With transition-state theory on r2SCAN+rVV10, we obtain for the reaction Ru(EtCp)2 → Ru(EtCp)* + EtCp* (Ru(EtCp)2 = bis(ethylcyclopentadienyl)ruthenium) at a full inhibitor layer of butylphosphonic acid (bound by BuPO3H2 → PC4H10O3* + ½ H2; 5.4 per nm²), less one molecule per cell, on clean W(110) (1.48 nm² slab cell, gas phase at 10 Pa) (remark: not checked against measurements; from a constrained structure, not a true saddle; the inhibitors move aside, over an unknown barrier; the reference layer relaxed to a lower form; with estimated vibrations) a lg(A/s⁻¹) for the forward reaction of the adsorbed reactant, T = 250 °C of 12.6 and a log10 of the rate constant from the adsorbed state in s⁻¹ at 250 °C of -76.5.

Calculations on Ni(Me-amd) adsorbed on Al/Ni-terminated NiAl(110) precovered with 4.3 CN per nm² (0.94 nm² cell, Me-amd: N,N'-dimethylacetamidinate) with r2SCAN+rVV10//rev-vdW-DF2 (remark: the same calculation in rev-vdW-DF2 missed its lab check on clean surfaces; the surface itself rearranges; the search may have missed a lower arrangement of the layer) yield a formation energy relative to Ni(s), CH₄(g), NH₃(g) and H₂(g) of 4.22 eV and a ΔE_ads relative to the clean surface (positive = weaker adsorption) of -0.36 eV.

With r²SCAN, we obtain for a B interstitial defect in quartz (SiO₂) [P3₂21] (charge -1, atom: Si with 3 O at 1.63 to 1.65 Å and 1 B at 1.96 Å, 2.0 Å from the defect) a net Bader charge on Si in the ground state of 2.89 e and a change in Si Bader charge relative to the perfect crystal of -0.34 e.

Calculations on *CH₃CNCH₃ + *O → *CH₃NCCH₂ + *OH on Cu(111) with r2SCAN+rVV10//rev-vdW-DF2 (remark: the same calculation in rev-vdW-DF2 missed its lab check) yield an activation energy Ea (reference: reactants adsorbed separately) of 0.68 eV.

With rev-vdW-DF2 on r2SCAN+rVV10 geometries, we obtain for the reaction Si-N + HF → Si-F + H-N of one molecule with one Si-N bond in a-SiBCN containing 8 at.% H (Si₂₈B₂₄N₅₄C₈H₁₀ cell) (attack on Si bonded to 3 N and 1 C, at one 1.8 Å bond chosen for a low-energy TS, the leaving N linking 3 Si with angles of 100° and 107° to that bond) (remark: barely checked against measurements; the glass is a bond-switching model; this glass's gap and easiest reactions may be those of defects; probably about 0.2 eV too low, to judge by coupled cluster on molecules; the attacked bond doesn't fully break) a relative TS energy ΔETS (w.r.t. the gas-phase reactant and guest-free glass) of -0.29 eV and a transition-state energy above the molecule's lowest state beside the bond of 0.55 eV.

Calculations on a Zn atom (neighbours O at 1.91, 1.95, 1.95 and 1.99 Å; nearest metal Zn at 2.86 Å; 6.14 Å from the defect) at an O vacancy holding one H (charge 0; as H on metal; the missing O was bonded to 2 Ga; nearest metals Ga at 1.8 Å, Ga at 2.5 Å, Zn at 2.7 Å, Ga at 2.8 Å and Zn at 3.0 Å) in amorphous mixed oxide of indium, gallium and zinc in the atomic proportions 1:4:1 with HSE06 on r2SCAN geometries (remark: a learned potential made the glass; this form is never the stable one in HSE06) yield an integrated s spin density within the atom's PAW sphere of 0.002 electrons, a p contribution to the atom's net spin in its projector augmented-wave (PAW) sphere of 0.002 electrons and a d contribution to the atomic spin moment inside the PAW sphere of 0.001 electrons.

With r2SCAN+rVV10, we obtain for rutile-structured TiO₂ with Ti-site Ge substitution (1 in 8 f.u.) (commensurately strained (110) thin film on SnO₂, film space group P1) (remark: not checked against measurements; for one orientation of the dopants) a strain energy E_strain relative to the zero-stress cell of 322.7 meV per formula unit, a ⟨σ∥⟩ (tension positive) of 19.1 GPa, a film in-plane strain set through the basal cell parameter (positive in tension) of 4.01 % and an in-plane strain imposed via lattice parameter c (positive = tensile) of 8.70 %.

With LAK on r2SCAN geometries, we obtain for an In atom (bonded to 6 O at 2.13 to 2.20 Å) in amorphous InGaZnO4 (defect-free, quenched sample 7) (remark: such values missed their lab check, which had only other elements; a learned potential made the glass) a C_Q(¹¹⁵In) of 188 MHz.

With scalar-relativistic Hartree-Fock, we obtain for an isolated pair of neutral As and Au atoms (lowest electronic state found, classical scattering by the repulsive part of the potential, by centre-of-mass energy) (remark: not checked against measurements) a MTCS at 100 eV of 4.85 Å², a MTCS at 300 eV of 3.18 Å², a MTCS at 1000 eV of 1.80 Å² and a MTCS at 3000 eV of 0.994 Å².

With r2SCAN + defect scattering theory, we obtain for In at a substitutional site in Ru [P6₃/mmc] a direction-averaged residual resistivity per atomic percent in the dilute limit of 7.31 μΩ cm per at.%, a dρ_0,a/dc (c → 0) of 7.90 μΩ cm per at.% and a specific residual resistivity along the c axis (dilute limit) of 6.14 μΩ cm per at.%.

With r²SCAN, we obtain for an O atom (bonded to 1 Ga and 2 Zn; 3.03 Å from the defect) at an O vacancy (charge +2; the missing O was bonded to 2 Ga and 2 Zn; nearest metals Ga at 2.5 Å, Zn at 2.6 Å, Zn at 3.0 Å, Ga at 3.1 Å and Zn at 3.1 Å) in amorphous ternary oxide containing gallium and zinc in a mole ratio of 1 to 1 (remark: not checked against measurements; a learned potential made the glass; without the cell's charged background, about 0.2 eV higher per unit of positive charge; with the core hole its sign may differ) an initial-state ΔBE(O 1s) vs. the O mean in the defect-free film of 0.35 eV and a defect-induced initial-state shift in the O 1s binding energy of the same atom of 0.57 eV.

With harmonic transition-state theory on r2SCAN+rVV10//rev-vdW-DF2, we obtain for the reaction TiCpCl2* + AlH3Cl* → TiHCpCl2* + AlH2Cl* on Al-terminated γ-TiAl(110) (remark: the same calculation in rev-vdW-DF2 missed its lab check on barriers; a bond is so stretched that an adsorbate may be little more than its pieces; the energy of spin polarization is rev-vdW-DF2's; the barrier may be far too high, as the path may not begin at the reactant's lowest pose; the slab's lower magnetic state isn't used; further bonds break past the saddle) a log10(k_rev/s⁻¹) at 300 °C, per site at unit coverages of 9.0.

Calculations on a H interstitial defect in hexagonal La₂O₃ (in the q = +1 charge state) with r²SCAN yield an average partial charge from Bader analysis of 2 oxygen atoms 4.7 Å away from the defect center of -1.35 e and a net atomic charge from Bader analysis for one O atom 5.0 Å from the center of the defect of -1.36 e.

With r2SCAN molecular dynamics, we obtain for one impact of a neutral 5 eV Cl atom on m-HfO₂(1̄11) fluorinated to 18.3 F atoms/nm² (incident along the normal, on a line that passes 1.14 Å from F 1.0 Å above the top and 1.30 Å from Hf 0.5 Å below the top, slab at 0 K, at the moment of the greatest force on the projectile) (remark: the total energy wasn't well conserved; one trajectory, not a mean) an E_kin,proj of 3.05 eV.

Calculations on the reaction SiH4(g) → SiH3* + H* (dissociative adsorption) at two bonded surface atoms (bare Ge and bare Ge) on otherwise H-terminated Ge(110) (1.36 nm² simulation cell) with HSE06-D3(BJ)//r2SCAN+rVV10 with a CCSD(T) cluster correction (remark: not checked against measurements) yield an adsorption energy before reaction (negative if bound) of -0.33 eV and an energy of the product relative to the separated reactants of -1.71 eV.

With r²SCAN, we obtain for a pair made of Ga at a substitutional site and a C interstitial defect in Si (charge -1, Cs symmetry, atom: the defect's C, with 3 Si as neighbours) a largest wavenumber from the one-atom partial Hessian (rest of the lattice frozen) of 983 1/cm, a single-atom vibrational frequency along the axis of intermediate stiffness with all other atoms frozen of 694 1/cm and an Einstein-oscillator wavenumber ν̃_E for one atom vibrating along its axis of smallest force constant in an otherwise rigid lattice of 186 1/cm.

Calculations on gaseous MoH4 (name: molybdenum tetrahydride) with ωB97M-V//ωB97X-D3(BJ) yield a Mo 4d character of the vertically ionized orbital of 99 % and a r_rms of the orbital vacated on vertical ionisation of 1.1 Å.

Calculations on the reaction O-H* + RuO4 → O-RuO3(OH)* on W native oxide, modeled as a-WO₃ with 4.1 OH/nm² (1.46 nm² slab cell, gas phase at 10 Pa) with transition-state theory on r2SCAN+rVV10 (remark: this method missed its lab check on sticking probabilities; a lower path may exist; one patch of a glass that a learned potential made; with estimated vibrations) yield a lg(A/s⁻¹) for the forward reaction of the adsorbed reactant, T = 250 °C of 11.6 and a log10 of the rate constant from the adsorbed state in s⁻¹ at 250 °C of 0.0.

With CCSD(T)//ωB97X-D3(BJ), we obtain for the gas-phase dissociative ionization e⁻ + SnMeCl → SnMe + Cl⁺ + 2 e⁻ (remark: not checked against measurements) a thermochemical threshold at 0 K of 16.86 eV.

Calculations on the reaction Cu(acac)2* → Cu(CH3C(O)CHC(CH2)O)(acac)* + H* on Al-terminated θ-CuAl2(001) (acac: acetylacetonate) with optB88-vdW//rev-vdW-DF2 (remark: the same calculation in rev-vdW-DF2 missed its lab check; a bond is so stretched that an adsorbate may be little more than its pieces; it probably has a faster way to split) yield an activation energy from the adsorbed reactant of 0.92 eV.

Calculations on interstitial O in amorphous In-Ga-Zn oxide (In:Ga:Zn = 3:1:1) (at a site where it rests at charge 0 as a peroxide ion, with O bonded to In at 2.16 Å, In at 2.19 Å, and O bonded to In at 2.16 Å, In at 2.19 Å, Zn at 2.48 Å) with r²SCAN (remark: a learned potential made the glass; not checked against measurements, and a related check on crystals missed; a single hole may be bound too weakly; one site in one model) yield a (−/0) thermodynamic transition level below the conduction band edge of 0.62 eV, a (2−/−) thermodynamic transition level below the conduction band edge of 0.55 eV, a (−/0) thermodynamic transition level above the valence band edge of 0.44 eV and a (2−/−) thermodynamic transition level above the valence band edge of 0.51 eV.

With r2SCAN-D4//PBE0-D3(BJ), we obtain for the gas-phase reaction Rh(allyl)(chd) → Rh(allyl) + chd (chd: 1,3-cyclohexadiene) (remark: not checked against measurements) a BDE at 298 K of 259.7 kJ/mol.

Calculations on the initial uptake of bis(ethylcyclopentadienyl)ruthenium after the inhibitor diethyl disulfide (100 Pa; a layer with a one-molecule gap in each cell wherever it stays) on bare Ru(0001) versus methylated amorphous SiO₂ (a model of SiOCH), with 2.8 Si-CH₃ and 1.4 OH per nm² (precursor pressure of 10 Pa) with transition-state theory on optB88-vdW//r2SCAN+rVV10 (no better than guessing on published processes) (remark: r2SCAN+rVV10 missed its lab check on sticking probabilities; first steps on ideal surfaces, not a film's selectivity; one patch of a glass that a learned potential made; the slab may have a lower form; this approach missed its lab check on selectivity; uptake on Ru(0001) is rough; uptake on SiOCH may be too high) yield a log10[uptake rate on Ru(0001) / uptake rate on SiOCH] at 250 °C of 14.7 and a log10[uptake rate on Ru(0001) / uptake rate on SiOCH] at 350 °C of 12.4.

With PBEsol + Boltzmann transport with a constant relaxation time, we obtain for BaPd₂Sb₂ [P4/nmm] (after r2SCAN structural relaxation) (remark: the same calculation in r2SCAN missed its lab check on Hall coefficients for a constant mean free path; so anisotropic that a polycrystal's value can lie far from the mean) an ordinary low-field Hall coefficient RH for B ∥ a at 295 K (negative for electrons) of 3.52 ×10⁻¹⁰ m³/C, a weak-field ordinary Hall constant at 295 K for a c-axis field (positive if hole-like) of -1.74 ×10⁻¹⁰ m³/C and an orientationally averaged weak-field ordinary Hall coefficient at 295 K of 1.76 ×10⁻¹⁰ m³/C.

With transition-state theory with Eckart tunneling on ωB97M-V//ωB97X-D3(BJ), we obtain for the gas-phase insertion Pt(CH3)2(cod) + SiF2 → Pt(SiF2CH3)(CH3)(cod) (cod: 1,5-cyclooctadiene) (remark: this method missed its lab check on rates; overstated, as the saddle lies below the reactants; may be far slower at low pressure) a log₁₀ reaction probability per collision (100 °C, high-pressure limit) of -3.0, a log₁₀ reaction probability per collision (200 °C, high-pressure limit) of -3.7, a log₁₀ reaction probability per collision (300 °C, high-pressure limit) of -4.1 and a log₁₀ reaction probability per collision (400 °C, high-pressure limit) of -4.4.

Calculations on the reaction In(TMEDA)* + 3 F* → In vacancy + InF3(TMEDA)(g) (TMEDA = tetramethylethylenediamine) at a top In atom (originally bonded to 6 F) on InF3(01-12) (1.17 nm² cell) with RPBE//r2SCAN+rVV10 (remark: not checked against measurements) yield a ΔE_des of the etch product of 2.22 eV.

Calculations on the reaction Zr(OCH3)3* + F* → Zr vacancy + ZrF(OCH3)3(g) at a top Zr atom (originally bonded to 6 F) on β-ZrF4(100) (1.54 nm² cell) with HSE06-D3(BJ)//r2SCAN+rVV10 (remark: not checked against measurements; a state may be metastable) yield a ΔE_des of the etch product of 3.66 eV.

With r²SCAN, we obtain for InSb [F-43m] (in tension along [100], other stresses relaxed) a separation of the indium–antimony neighbours most extended by the load at 27.5% applied tensile strain of 3.007 Å, a separation of the indium–antimony neighbours most extended by the load at 30% applied tensile strain of 3.023 Å and a separation of the indium–antimony neighbours most extended by the load at 32.5% applied tensile strain of 3.037 Å.

With binary-encounter-Bethe (BEB) theory on Hartree-Fock orbitals with an ωB97M-V threshold, we obtain for gaseous Mo(OMe)3 (name: trimethoxomolybdenum) (remark: not checked against measurements; Hartree-Fock's electronic state may differ from DFT's) an electron-impact ionisation rate coefficient for Maxwellian electrons at kT = 2 eV of 4.1e-16 m³/s, an electron-impact ionisation rate coefficient for Maxwellian electrons at kT = 3 eV of 3e-15 m³/s, an electron-impact ionisation rate coefficient for Maxwellian electrons at kT = 5 eV of 1.9e-14 m³/s and an electron-impact ionisation rate coefficient for Maxwellian electrons at kT = 10 eV of 1.1e-13 m³/s.

Calculations on the aqueous cleavage of the Si-N bond of Si(NH2)(OH)2-N(SiH3)2 (a cluster model of silicon nitride) by water (3 further explicit waters, in pure water, associative path) with r2SCAN-D4/SMD//B3LYP-D4 (remark: this method missed its lab check) yield a G(reactant complex) − G(separated reactants) at 25 °C of 6.4 kJ/mol, a relative Gibbs free energy of TS1 (Si-O bond forming and 2 H transfers, 25 °C, separated reactants set to zero) of 44.7 kJ/mol, a G_rel of the 1st intermediate (adduct, T = 25 °C, referenced to separated reactants) of -0.5 kJ/mol, a free energy of intermediate 2 (an adduct) with respect to the isolated reactants at 25 °C of 44.4 kJ/mol and a Gibbs free energy of the product complex relative to the separated reactants at 25 °C of -41.0 kJ/mol.

With r2SCAN+rVV10, we obtain for the band of the antisymmetric stretch of H bonded to two Ga (mixed with the symmetric stretch of H bonded to two Ga; one mode per cell) at the reacting site after the step H2(g) → H* + H* (at an adatom and the nearest rest atom (bare Ga and bare Ga)) on clean GaN(0001)-2×2 with Ga adatoms (slab model with a cell area of 1.0 nm²) (remark: the product may have lower forms) an assigned motion's contribution to the vibrational band of 51 %.

Calculations on SiCl adsorbed on Co/Si-terminated CoSi(100) precovered with 10.2 O per nm² (1.17 nm² cell) with rev-vdW-DF2 (remark: this method missed its lab check on clean surfaces; the surface itself rearranges; the layer rearranges into a lower form than its reference; an adsorbed state may be short-lived; the layer has a lower arrangement that the search missed; may include a further rebuilding of the surface) yield a ΔE_form with SiH₄, HCl and H₂ gases as the energy reference of -1.74 eV and a ΔE_ads relative to the clean surface (positive = weaker adsorption) of -0.23 eV.